Simulation summary

adsorbed H atom on CH2CHCH2-precovered Mo(321), CH2CHCH2 precoverage 2.7 × 10¹⁴ cm⁻² (slab cell with a surface area of 1.11 nm²) was studied in rev-vdW-DF2, where its q_Bader(ads) equals -0.45 e, its ΔΦ_ads equals 0.01 eV and its highest harmonic vibrational frequency of the adsorbate equals 1191 cm⁻¹.